Simulation summary

U2Zr (space group P6/mmm) by PBEsol -> Θ_D (elastic) 278.9 K
orthorhombic yttrium orthoaluminate, -0.5% biaxial strain parallel to (001) by HSE06 -> maximum first-shell Al–neighbour separation r_max 1.917 Å, strain perpendicular to the (001) plane 0.381 %
Ag2CdSiS2Se2 (space group C2, No. 5), uniaxially strained by +1.6% along [010] by r2SCAN -> average electron effective mass 0.17 m0
Cr2Pd2AgAu3 (space group Fmmm) by r2SCAN -> DOS within ~0.2 eV of E_F 0.465 states/eV per atom, near-E_F spin polarization 67.69 %, G_VRH 46.53 GPa, VRH-averaged elastic modulus E 125.8 GPa, highest spin moment of any atom 3.914 Bohr magnetons, VRH Poisson's ratio 0.352
zircon-type ScVO4 (space group I41/amd), -3.6% uniaxial strain along [001] by vdW-DF3-opt2 -> elastic strain energy 12.98 meV atom⁻¹, uniaxial tensile stress (negative in compression) -10.11 GPa
InGa4N2As3 (space group Imm2, No. 44) by PET-OMat-S (machine-learned potential) -> volume 19 A^3/atom
Sn6Ge7Pb3 (space group Pm) by r2SCAN -> mean distance d_avg of the 4 nearest atoms from the Pb site 2.845 Å
SrGaP2O8 (space group C2/m, No. 12) by r2SCAN -> heat of formation -2.5 eV atom⁻¹
CrAsSiO (space group Pmmn, No. 59), up-down-up-down spin configuration by PBEsol -> average nearest-neighbor distance 2.247 Å
Hf2W2N3 (space group Imm2, No. 44), -3% biaxial strain parallel to (010) by r2SCAN -> DOS within ~0.2 eV of E_F 0.428 states/eV per atom, elastic strain energy 51.26 meV atom⁻¹, avg. in-plane stress (+ = tension) -24.60 GPa
IrGa2O6 (space group Pnnm), -2% uniaxial strain along [100] by r2SCAN -> DOS within ~0.4 eV of E_F 0.449 states/eV per atom, elastic strain energy 1.348 meV atom⁻¹, uniaxial tensile stress (negative in compression) -1.728 GPa
LiZn2ScO4 (space group Ama2, No. 40) by HSE06 -> theoretical bandgap 4.2 eV
CaCuFeGe2 (space group I-4m2) by PBEsol (remark: not the ground state) -> heat of formation -0.3 eV atom⁻¹
MnCo4Ga3 (space group Pmmm, No. 47), +1.6% biaxial strain parallel to (100) by PET-OMat-S (machine-learned potential) -> elastic strain energy 3.282 meV atom⁻¹, avg. in-plane stress (+ = tension) 2.766 GPa
Y4Zn3Ga (space group R-3m, No. 166) by r2SCAN -> lattice constant a 5.039 Å, cell parameter along the c axis 24.74 Å, density 5.690 g/cm3, average nearest-neighbor distance 3.060 Å, shortest bond length from Ga to its first coordination sphere 3.087 Å, maximum first-shell Ga–neighbour separation r_max 3.093 Å
Mg3HgS2Se2 (space group R3m) by evGW0@PBEsol -> theoretical bandgap 2.2 eV
tetragonal MnRh2Sb by PBEsol -> DOS within ~0.2 eV of E_F 0.353 states/eV per atom, Fermi velocity averaged over the Fermi surface 5.263 10⁵ m/s, near-E_F spin polarization 12.30 %, G_VRH 76.28 GPa, VRH-averaged elastic modulus E 202.9 GPa, elastic tensor component C11 267.3 GPa
AgGa3As2Te2 (space group P-4m2, No. 115) by LDA (remark: doubtful: it includes the strain energy of another functional's geometry) -> heat of formation -0.2 eV atom⁻¹
CrCoTe (space group Cmcm, No. 63), at 4 GPa by rVV10 -> lattice constant a 3.710 Å, unit-cell parameter b 15.90 Å, cell parameter along the c axis 3.578 Å, density 7.506 g/cm3, average nearest-neighbor distance 2.410 Å, mean distance d_avg of the 10 nearest atoms from the Co site 2.512 Å
InAl4N5 (space group Imm2, No. 44) by PET-OMAD-S (machine-learned potential) -> G_VRH 95.14 GPa, VRH-averaged elastic modulus E 242.7 GPa, VRH Poisson's ratio 0.275, Vickers hardness H_V from an empirical formula 14.37 GPa, longitudinal wave speed c_L in a polycrystal 8.465 km/s, speed of sound (shear waves, polycrystal) 4.714 km/s
TaPt4Al5 (space group P4/mmm, No. 123) by HSE06 (remark: doubtful: it includes the strain energy of another functional's geometry) -> heat of formation -0.9 eV atom⁻¹
LiIrSi2O6 (space group R3, No. 146) by HISS -> theoretical direct gap E_g,dir 6.042 eV, hole conductivity effective mass (directional harmonic mean) 2.723 m0
Pb2SnS3 (space group Immm, No. 71), starting from the Immm structure by HSE06 -> volume 26 A^3/atom
SrCa3Ir2Ag2N2 (space group Fmmm, No. 69) by HSE06 -> heat of formation -0.5 eV atom⁻¹
Zr3Ni4Ge4 (space group Immm, No. 71) by PET-OMat-S (machine-learned potential) -> B_0 150 GPa
CaNi2Sb2 (space group I4/mmm) by HSE06 -> theoretical bandgap 0.0 eV
SrMgZnSi2 (space group P42/mmc, No. 131) by PBEsol -> heat of formation -0.3 eV atom⁻¹
O1-NiO2 (space group P-3m1), +1.6% uniaxial strain along [1-100] by MGGAC (remark: doubtful) -> average electron effective mass 0.92 m0
GeSiO4 (space group I41md, No. 109) by WC -> theoretical bandgap 3.2 eV
Hg4SSeTe2 (space group C2, No. 5) by PBEsol -> volume 31 A^3/atom
SrPb5Te6 (space group C2/m) by MS1 -> hole conductivity effective mass (directional harmonic mean) 0.205 m0
Mn2Co3GaS8 (space group R-3m, No. 166) by LDA (remark: not the ground state) -> theoretical bandgap 0.0 eV